crystal & space group & system & method & remark & result \\
\hline
H-terminated Si(111) (one H per surface Si atom) & - & etch step (*Si)3Si• + COF2(g) → (*Si)3SiF + COF(g) (the dangling bond taking F from COF2), periodic slab with a lateral area of 1.15 nm² & HSE06-D3(BJ)//r2SCAN+rVV10 with a ωB97M-V cluster correction & not checked against measurements & initial-state adsorption energy E$_{ad}$ (negative for binding) -0.17 eV; energy of reaction for infinitely separated reactants and products -0.52 eV; E(adsorbed products) − E(separated reactants) -0.69 eV; desorption energy of the gas-phase product 0.17 eV \\
alpha-Al2O3 & R-3c & Ca on Al's site, net spin 2 μB at charge +1 and 1 μB at charge 0 & r2SCAN & - & configuration coordinate displacement ΔQ for the +1/0 transition 1.09 amu^½ Å; peak atomic displacement for the +1/0 charge-state pair 0.10 Å \\
amorphous SiO2 with 4.1 OH per nm² & - & reaction O-[C3H9Si]* + WCl5 → O-WCl4* + [C3H9Si]Cl at a full inhibitor layer of (dimethylamino)trimethylsilane (bound by SiMe3(NMe2) + H* → SiC3H9* + C2H7N; 2.8 per nm²), less one molecule per cell,, 1.45 nm² cell, gas at 10 Pa & transition-state theory on r2SCAN+rVV10 & not checked against measurements; an unconfirmed saddle; one patch of a glass that a learned potential made; the slab has a lower form; with estimated vibrations & log10 of the first-order pre-exponential factor for reaction of the adsorbed species in s⁻¹ at 400 °C 13.2; log10 of the forward rate constant from the adsorbed state (s⁻¹) at 400 °C -0.4 \\
tetragonal (P42/nmc) HfO2 with Y on 12.5% of the cation sites and compensating vacancies on 3.12% of the O sites, with the dopants clustered on neighbouring sites & - & fully relaxed Hf$_{28}$Y$_{4}$O$_{62}$ supercell & LDA & not checked against measurements & pseudocubic short-axis length 5.035 Å; intermediate pseudocubic lattice constant 5.042 Å; maximum pseudocubic lattice parameter 5.092 Å \\
the reaction Ru(C2H5)Cp(CO)2(g) + 2 H2(g) → Ru(s) + 7/2 C2H4(g) + 2 CO(g) & - & - & CCSD(T) with measured sublimation enthalpies & - & reaction enthalpy at 298 K 1.84 eV \\
Si$_{0.5}$Ge$_{0.5}$(100)-(2×1):H (one H bonded to each dimer atom) & - & gain peak (mostly the Ge-H stretch of GeH bonded to Ge and two Si) in the infrared difference spectrum (after less before, reacting groups only, field normal to the surface, 20 cm-1 line width) of the step Si-H* + MoO2Cl2 → Si-MoO2Cl* + HCl, lateral cell size 1.2 nm² & r2SCAN+rVV10 & not checked against measurements; this method's intensities are noisy on Si and Ge, and weak ones by twofold or more; one random arrangement of the alloy; the product may have lower forms & IR band strength gained per cell, quoted for a single line with the same peak height 19 km/mol \\
TaN & P-6m2 & point defect Cu$_{\mathrm{Ta}}$ & r2SCAN & - & Bader charge on Cu 0.48 e; atomic magnetic moment of copper 0.0 μ_B; trace of the relaxation volume tensor -1.8 Å3; d$_{min}$(Cu-N) 2.32 Å; d$_{min}$(Cu-Ta) 2.81 Å \\
ZnInGaO$_{4}$ & R3m & point defect Ta$_{\mathrm{In}}$, orientationally averaged, ordered configuration, 1×10²⁰ cm⁻³ defects in the +2 charge state, without scattering by free carriers & r2SCAN + T-matrix and Boltzmann transport & this method missed its lab check on dopants that give free carriers; the defect's scattering is probably a little low; the real, disordered material conducts heat much less well; probably a little high, from the phonon mesh & reduction in lattice thermal conductivity at 300 K 19 %; Δ(1/κ) at 300 K 9.3 m K/kW \\
ion-pair production in the gas phase (e + TaF$_{3}$Cl$_{2}$ → TaF$_{2}$Cl$_{2}$⁺ + F⁻ + e) & - & - & B2GP-PLYP-D3(BJ)//ωB97X-D3(BJ) & not checked against measurements & thermodynamic energy threshold E$_{thr}$ at 0 K 9.69 eV \\
amorphous In-Ga-Zn oxide (In:Ga:Zn = 5:1:3) & - & O atom (bonded to 4 In; 3.53 Å from the defect) at an O vacancy (charge 0; the missing O was bonded to 2 In and 2 Zn; nearest metals Zn at 1.7 Å, Zn at 1.8 Å, In at 2.4 Å, In at 2.7 Å and Zn at 2.7 Å) & HSE06 on r2SCAN geometries & such values missed their lab check; a learned potential made the glass & ¹⁷O C_Q -1.30 MHz \\
a free-standing (111) film of 5 cation layers cut from cubic P-43m HfO2 & - & at +3% biaxial strain, bare, held to its symmetry & r2SCAN+rVV10 & not checked against measurements; keeps its phase only while its symmetry is held & effective CN in cation plane 1, counted from the surface toward which the polarization points 6.1; effective CN in cation plane 2, counted from the surface toward which the polarization points 7.0; effective CN in cation plane 3, counted from the surface toward which the polarization points 7.1; effective CN in cation plane 4, counted from the surface toward which the polarization points 7.1; effective CN in cation plane 5, counted from the surface toward which the polarization points 6.0 \\
rhombohedral MoS$_{2}$ & - & point defect As$_{\mathrm{Mo}}$ & r2SCAN+rVV10 with HSE06 band edges & this method missed its lab check & trap level E$_{t}$ − E$_{v}$ (0/−) 0.30 eV; trap depth E$_{c}$ − E$_{t}$ (0/−) 1.13 eV \\
gas-phase dissociation InCl(OMe)⁻ → In(OMe)⁻ + Cl & - & - & ωB97M-V//ωB97X-D3(BJ) & not checked against measurements & dissociation energy D_0 4.88 eV \\
Al7BN8 & Cm & Sn on Al's site, an ordered alloy, on the 4b site with 4 N neighbours at a mean 1.90 Å & r2SCAN & - & Bader charge on Sn for defect charge state q = +1 2.03 e; Bader charge on Sn for defect charge state q = 0 1.55 e; Bader charge on Sn for defect charge state q = -1 1.03 e \\
transition state of the gas-phase ligand exchange Mo(N(CH3)2)4 + BH3 → MoH(N(CH3)2)3 + BH2N(CH3)2 & - & step 2 of the 2-step singlet mechanism & ωB97X-D3(BJ) & - & separation of the boron and nitrogen atoms between which the reaction forms a bond 1.40 Å; Mayer bond order of the new B–N bond made by the reaction 1.32 \\
reaction NbCp(CO)4(g) + Si2H6(g) → NbSi2(s) + 5/3 CH3CCH(g) + 4 CO(g) + 13/6 H2(g) & - & - & ωB97M-V with measured sublimation enthalpies and rev-vdW-DF2's formation energy of the solid & this method missed its lab check & reaction enthalpy at 298 K 1.61 eV \\
amorphous indium gallium zinc oxide with an atomic ratio of In:Ga:Zn = 10:1:1 & - & In atom (bonded to 6 O at 2.10 to 2.22 Å), quenched structure 4, no defects & LAK on r2SCAN geometries & such values missed their lab check, which had only other elements; a learned potential made the glass & ¹¹⁵In nuclear quadrupole coupling constant (C_Q) 145 MHz \\
Σ25(430) symmetric tilt grain boundary about the [001] axis in body-centered cubic molybdenum & - & - & PBEsol & not checked against measurements & ideal work of separation 5.04 J/m2 \\
SiBCN glass (H atomic fraction 8%, model stoichiometry Si$_{28}$B$_{24}$N$_{54}$C$_{8}$H$_{10}$) & - & one CH4 molecule, at one cell's bottleneck, in a ring of 3 Si, 4 B, 1 C and 6 N atoms, centred 1.37 Å from the nearest atom of the undisturbed glass, closest contact H to H 1.90 Å & PBE0-D3(BJ) on r2SCAN+rVV10 geometries & not checked against measurements; the glass is a bond-switching model; for the intact gas, which may also react with the glass & permeation barrier (highest point on the lowest-barrier path through the glass, relative to the free gas) 2.56 eV; migration energy E$_{m}$ (deepest site to the peak of the lowest-barrier path across the glass) 3.02 eV \\
CeO2 & Fm-3m & fluorite-type structure, in tension along [111], other stresses relaxed & r2SCAN & - & relative change in volume ΔV/V$_{0}$ under 1% tensile strain 0.3 %; relative change in volume ΔV/V$_{0}$ under 2.5% tensile strain 0.7 %; relative change in volume ΔV/V$_{0}$ under 5% tensile strain 1.6 %; relative change in volume ΔV/V$_{0}$ under 7.5% tensile strain 2.7 %; relative change in volume ΔV/V$_{0}$ under 10% tensile strain 3.8 %; relative change in volume ΔV/V$_{0}$ under 12.5% tensile strain 5.1 % \\
amorphous indium gallium zinc oxide with an atomic ratio of In:Ga:Zn = 1:3:2 & - & O atom (neighbours Zn at 1.89 Å (which has 4 O), In at 2.03 Å (6 O), In at 2.18 Å (5 O)), quenched structure 1, no defects, broadening of 1 eV, energy axis shifted so the ZnO peak matches experiment & r2SCAN with half a core hole & such values missed their lab check; a learned potential made the glass & X-ray absorption onset E$_{onset}$ at the O K edge (0.25 Mb criterion) 531.29 eV; center of gravity of the O K-edge absorption from 528 to 548 eV 538.48 eV; 1st peak energy in O K-XANES (of 5 peaks) 533.0 eV; O K-edge absorption peak energy (2nd of 5 peaks) 535.1 eV; position of the 3rd of 5 oxygen K-edge X-ray absorption peaks 536.7 eV; photon energy of the 4th of 5 absorption maxima at the oxygen K edge 539.4 eV \\
Sb_Al in Al$_{3}$Ti(110) (Al termination, depth 1.1 Å) & - & - & BEEF-vdW on rescaled rev-vdW-DF2 geometries & the same calculation in rev-vdW-DF2 missed its lab check on pure metals & substitutional impurity formation energy (μ_Sb set by gaseous SbH$_{3}$ minus 3/2 H$_{2}$, μ_Al by bulk solid Al) -1.29 eV; seg. energy (ref. like site at depth 4.0 Å, negative favors this site) -0.62 eV \\
gas-phase dissociative ionization e⁻ + InMeF(dmp) → InF(dmp) + CH3⁺ + 2 e⁻ & - & dmp: 3-dimethylaminopropyl & ωB97M-V//ωB97X-D3(BJ) & not checked against measurements & thermodynamic energy threshold E$_{thr}$ at 0 K 12.54 eV \\
SrTiO$_{3}$/SrHfO$_{3}$ superlattice (perovskite structure, (001) orientation) & - & 1 and 1 cation planes in turn, stress-free, space group Pc, pseudocubic axes a ≤ b, single domain at 0 K and fixed strain & PBEsol & the same calculation in r2SCAN+rVV10 missed its lab check; the cell is polar, so this may be a frozen ferroelectric's response; its symmetry isn't settled; omits the quantum motion that keeps real SrTiO3 non-polar & smallest eigenvalue of the static dielectric tensor 37.2; intermediate principal value of the static permittivity tensor 53.5; maximum principal static relative permittivity 57.1 \\
CH3N(CH)NH2 adsorbed on W(110) & - & - & RPBE//rev-vdW-DF2 & the same calculation in rev-vdW-DF2 missed its lab check & E$_{form}$ (ref. CH$_{4}$(g), NH$_{3}$(g), H$_{2}$(g)) 3.06 eV \\
amorphous InGaO_x (In/Ga = 1/5) & - & Ga atom (bonded to 5 O at 1.87 to 2.03 Å), quenched structure 2, no defects & LAK on r2SCAN geometries & such values missed their lab check; a learned potential made the glass & quadrupole interaction constant C_Q of the ⁷¹Ga nucleus 9.2 MHz \\
amorphous InZnO_x (In/Zn = 1/2) & - & In atom (bonded to 5 O; to 6 O without the defect; 4.00 Å from the defect) at interstitial H (charge -1; as H on metal; nearest metals Zn at 1.6 Å, Zn at 1.8 Å, Zn at 2.3 Å, Zn at 3.1 Å and In at 3.3 Å) & LAK on r2SCAN geometries & such values missed their lab check, which had only other elements; a learned potential made the glass; usually not the lowest form at this charge; includes a lasting rearrangement of the glass & ¹¹⁵In nuclear quadrupole coupling constant (C_Q) 172 MHz \\
indium-doped wurtzite GaN (8.33% of cation sites) & - & (0001) film, equibiaxial strain -1%, one SQS realization, cell contents Ga$_{44}$In$_{4}$N$_{48}$ & r2SCAN & the same calculation in HSE06 missed its lab check & theoretical VBM–CBM gap (counting any defect levels) 2.08 eV \\
the reaction AlBrCl2* → AlCl2* + Br* on Al-terminated γ-TiAl(110) & - & - & rev-vdW-DF2 & this method puts whole depositions too far uphill & energy change of the surface reaction, each species adsorbed on its own 0.10 eV \\
isolated neutral Mg–Pb atom pair & - & zero of energy at infinitely separated atoms, lowest electronic state obtained & scalar-relativistic ωB97M-V & not checked against measurements & V(r = 0.6 Å) 830.5 eV; V(r = 0.7 Å) 499.7 eV; V(r = 0.8 Å) 316.7 eV; V(r = 0.9 Å) 204.0 eV \\
gas-phase dissociation PMe2(OSiMe3) → PMe(OSiMe3) + CH3 & - & - & B2GP-PLYP-D3(BJ)//ωB97X-D3(BJ) & not checked against measurements & bond dissociation energy at 0 K 2.97 eV \\
polar orthorhombic (Pca21) HfO2 with Zr on 50% of the cation sites, with the dopants filling adjacent cation planes in turn, normal to the polar phase's a axis & - & stress-free, Hf16Zr16O64 cell, single domain, axis 1 the long one and 3 along the polarization as counted from fluorite & r2SCAN & not checked against measurements & C11 374 GPa; C22 402 GPa; C33 395 GPa; C23 130 GPa; C13 108 GPa; C12 143 GPa \\